formula, space group, system, theory, remark, result
monoclinic ThB4O8, C2/c, at T = 300 K, r2SCAN, -, heat-carrier mean free path (median) 40 nm; median velocity of the phonons responsible for heat conduction 3.1 km s⁻¹; median lifetime of heat-carrying phonons 14 ps
trigonal RbFe(SO4)2, P-3, -, r²SCAN+U, -, Rb RMS displacement per axis at 0 K 0.055 Å; Fe RMS displacement per axis at 0 K 0.042 Å; S RMS displacement per axis at 0 K 0.042 Å; O RMS displacement per axis at 0 K 0.063 Å
Ba2NdSbO6, R-3, at 300 K, r2SCAN, -, cubic anharmonicity of the forces at classical thermal amplitudes as a percentage of the harmonic term 14; percentage contribution of four-phonon processes to the scattering of heat-carrying phonons 26; percentage contribution of tunneling to thermal conductivity 26
perovskite bismuth indate, Pna21, -, r2SCAN, -, maximum longitudinal piezoelectric coefficient e33* 2.87 C m⁻²; maximum longitudinal piezoelectric strain coefficient 38.2 pC/N; max. shear d coefficient 40.5 pC/N; magnitude of the hydrostatic piezoelectric strain constant 22.7 pC/N; highest longitudinal piezoelectric coefficient g 145 mV m/N; (k_t²)_max 31.5 %
monoclinic LiSrCoF6, P21/c, -, r²SCAN+U, without LO-TO splitting, highest-frequency Γ mode without LO–TO splitting 595 cm^-1
monoclinic samarium phosphate, P21/c, -, r2SCAN, -, specific heat cv at 298 K 0.407 J g⁻¹ K⁻¹
r-BS, R-3m, -, r²SCAN+rVV10, -, ΔHf -0.49 eV per atom
monoclinic Cs2GeSe3, C2/m, -, r²SCAN and r²SCAN+rVV10, -, static relative permittivity 7.3
orthorhombic barium monogermanide, Cmcm, -, r2SCAN, -, critical temperature Tc (Coulomb pseudopotential μ* = 0.10) 0.00 K; critical temperature Tc (Coulomb pseudopotential μ* = 0.16) 0.00 K
perovskite CuSeO3, Pnma, -, r2SCAN, -, maximum phonon frequency 832 cm^-1; highest LO phonon frequency at Γ 832 cm^-1; average phonon frequency 351 cm^-1; ΘD from the first moment of the phonon DOS 674 K; widest phononic band gap 72 cm^-1; zero-point energy 65.3 meV/atom
Ag2CdSnS4, Pmn21, -, r2SCAN, -, temperature derivative of the valence band maximum energy at room temperature without thermal expansion -0.01 meV/K; zero-point renormalization of the valence band maximum at fixed lattice parameters 35 meV; electron–phonon renormalisation of the valence band maximum at room temperature with fixed lattice parameters 20 meV
triclinic Mn4Al11, -, -, r2SCAN, -, Mn-projected mean phonon frequency 225 cm^-1; Al-projected mean phonon frequency 273 cm^-1
monoclinic LaSnF7, P21/c, -, r2SCAN, -, La RMS displacement per axis at 298 K 0.084 Å; Sn RMS displacement per axis at 298 K 0.084 Å; F RMS displacement per axis at 298 K 0.138 Å
Al2S3, R-3c, holes, r²SCAN+SOC, -, Seebeck coefficient α for a doping density of 1e+18/cm³ at 600 K 709 μV K⁻¹; Seebeck coefficient α for a doping density of 1e+19/cm³ at 600 K 511 μV K⁻¹; Seebeck coefficient α for a doping density of 1e+20/cm³ at 600 K 315 μV K⁻¹; Seebeck coefficient α for a doping density of 1e+21/cm³ at 600 K 140 μV K⁻¹
Mg2TeS, R3m, -, r²SCAN and r²SCAN+rVV10, -, frequency of the highest polar LO mode 394 cm^-1
trigonal AgMgRuF6, P-31c, -, r2SCAN, -, mean Ag on-site force constant 56 N/m; mean Mg on-site force constant 176 N/m; mean Ru on-site force constant 538 N/m; mean F on-site force constant 118 N/m